First-principles data

Cd₂(PO₄)(OH) (space group Cc) was studied in r2SCAN+rVV10, where its computed lowest direct bandgap equals 3.00 eV. Within HSE06, MgZn₇C₄O₁₆ (space group Pm) is found to have a computed lowest direct bandgap of 5.17 eV. Within HSE06, TlPb₂Cl₇ (space group P2₁/m) is found to have a computed lowest direct bandgap of 3.08 eV. cubic perovskite cesium calcium chloride was studied in HSE06, where its computed lowest direct bandgap equals 6.98 eV. Sc2S3 (space group R-3c) was studied in HSE06, where its computed lowest direct bandgap equals 2.80 eV. Experiment gives Sc2S3 (Fddd) a band gap of 2.8 eV. Within r2SCAN, K₃ZnH₅ (space group I4/mcm) is found to have a computed lowest direct bandgap of 4.21 eV. TlAl₃P₂S₂ (space group P3m1) was studied in HSE06, where its computed lowest direct bandgap equals 1.17 eV. Within HSE06, Cu2WTe4 (space group I-42m) is found to have a computed lowest direct bandgap of 1.29 eV. Within HSE06, TlSbO₂ (space group C2/c) is found to have a computed lowest direct bandgap of 2.91 eV. cubic aluminum fluoride was studied in HSE06, where its computed lowest direct bandgap equals 11.00 eV. In the lab, AlF3 (R-3c) shows a band gap of 11.0 eV (approximate value). thorium ditelluride (space group P4/nmm) (spin-unpolarized) was studied in r2SCAN+rVV10, where its computed lowest direct bandgap equals 0.31 eV. chromium(II) chloride (space group P2₁/c) was studied in r2SCAN+rVV10, where its computed lowest direct bandgap equals 1.33 eV.